Calculated properties

compound  system  method  remark  result
amorphous In-Zn mixed oxide with a molar In-to-Zn ratio of 1:3  Zn atom (bonded to 3 O; to 4 O without the defect; 2.76 Å from the defect) at interstitial H (charge -1; as a hydroxyl; nearest metals In at 2.4 Å, Zn at 2.5 Å, Zn at 2.6 Å, Zn at 2.8 Å and Zn at 2.9 Å)  HSE06 on r²SCAN geometries  such values missed their lab check; a learned potential made the glass; it may ionize in a larger cell; metals trap two of the electrons, and in HSE06 such forms are almost never as stable as charge +1; includes a lasting rearrangement of the glass; the sign means little, as η is near 1  quadrupole coupling C_Q of ⁶⁷Zn -20.2 MHz
bare W(110)  Br atom (bonded to Hf, and to W of the surface; one of 2 alike) of intact adsorbed HfBr4, coverage 0.88 per nm²  PBEsol ΔSCF on r²SCAN+rVV10 geometries  not checked against measurements; at best metastable, as a reacted form is lower  core-level Br 3d5/2 binding-energy shift (relative to Br bonded to Hf in gaseous HfBr4, after adding the adsorbate-free surface's work function) -1.99 eV
otherwise Cl-covered Ge(001)-2×1  reaction SiH2Cl2(g) → SiH2Cl* + Cl* (dissociative adsorption) at the two atoms of one dimer (bare Ge and bare Ge), 2.56 nm² cell  RPBE//r²SCAN+rVV10  not checked against measurements  adsorption energy before reaction (negative if bound) 0.05 eV; reaction energy (from the separated reactants to the product) -0.30 eV
antipolar orthorhombic (Pbca) Hf0.5Zr0.5O2 with Ga on 6.25% of the cation sites, Sc on 6.25% of the cation sites and compensating vacancies on 3.12% of the O sites  stress-free, one quasi-random Hf14Zr14Ga2Sc2O62 cell  HSE06 on r²SCAN+rVV10 geometries  not checked against measurements; a more distorted form of the stress-free polar phase is lower  energy relative to the polar Pca21 phase -0.3 meV per formula unit
low quartz (SiO2)  Te substituting for O, total spin moment of 1 μB in the +3 charge state and 2 μB in the +2 charge state  DD-r²SCAN  it has rearranged away from the named sites; an unsure charge correction  mass-weighted displacement ΔQ between the charge states (+3/+2) 8.57 amu^½ Å; largest displacement of an atom between the charge states (+3/+2) 0.60 Å
otherwise chlorine-covered silicon (001)-(2×1) surface  reaction C2H2(g) → C2H2* (addition to dangling bonds; one C atom bonds to each site) at the two atoms of one dimer (bare Ge and bare Ge), cell cross-section 2.36 nm² parallel to the surface  RPBE//r²SCAN+rVV10  r2SCAN+rVV10 missed its lab check on barriers  activation barrier (from the adsorbed state) 0.15 eV; transition-state energy (relative to the separated reactants) 0.06 eV; reverse barrier 1.52 eV
BCl3 adsorbed on the hydroxylated (110) surface of rutile SnO2 carrying 4.7 terminal and 4.7 bridging OH per nm²  coverage 0.78 × 10¹⁴ cm⁻², molecular state  r²SCAN+rVV10  -  deformation energy of the surface 1.03 eV; deformation energy of the adsorbate 1.63 eV; interaction energy of the deformed adsorbate and surface -3.97 eV; nonlocal dispersion term of the adsorption energy -0.33 eV; zero-point energy change on adsorption 0.03 eV; highest harmonic wavenumber of the adsorbate 966 cm-1
SiCl2 adsorbed on Si-terminated ZrSi2(021) (axes c < a < b)  -  optB88-vdW//rev-vdW-DF2  the same calculation in rev-vdW-DF2 missed its lab check  adsorption energy (negative if bound) -2.27 eV; formation energy (against HCl(g), SiH4(g) and H2(g)) -2.53 eV
sinoite (Si2N2O)  B substituting for Si, charge +1, spin 1, about C1 symmetry, nucleus: Si with 1 O at 1.61 Å and 3 N at 1.70 to 1.82 Å, 3.4 Å from the atom with the most spin, mean of 2 alike  r²SCAN on HSE06 geometries  the isotropic part lacks core polarization  isotropic ²⁹Si hyperfine coupling a 12.9 MHz; axial ²⁹Si hyperfine coupling b (A∥ = a + 2b) -0.27 MHz
NH2/H-terminated AlN(10-10) (one NH2 on each surface Al, one H on each surface N)  band of the bend of NH bonded to three Al (12 modes per cell), cell covering 0.9 square nanometres  r²SCAN+rVV10  -  harmonic wavenumber of the band's lowest mode 938 cm-1; harmonic wavenumber of the band's highest mode 1036 cm-1
Al0.83Sc0.17N in the rock-salt (B1) structure with O replacing 6.25% of the anions and 2.08% of the cation sites left vacant for charge compensation  cell and ions relaxed to zero stress, single Al39Sc8N45O3 SQS cell  LDA  the same calculation in HSE06 missed its lab check  theoretical band gap (counting any defect levels) 2.10 eV
gas-phase dissociative electron attachment e⁻ + GeCl3(NHMe) → GeCl2(NHMe) + Cl⁻  -  PBE0-D3(BJ)//ωB97X-D3(BJ)  not checked against measurements  thermochemical threshold energy at 0 K 0.23 eV